GaN (P63mc) with Sb on 6.25% of the N sites (2.7×10²¹ cm⁻³) (periodic array of neutral dopants, at the undoped r2SCAN lattice, no spin-orbit coupling) was studied in r2SCAN (remark: not checked against measurements; the valence band edge is ill-defined), where its computed mean energy of the Sb p level in the gap (above the valence band edge) equals 0.37 eV, its computed bottom of the Sb p level in the gap (above the valence band edge) equals -0.61 eV, its computed top of the Sb p level in the gap (above the valence band edge) equals 0.85 eV, its filling of the Sb p level in the gap equals 100 % and its share on Sb of the Sb p level in the gap equals 37 %.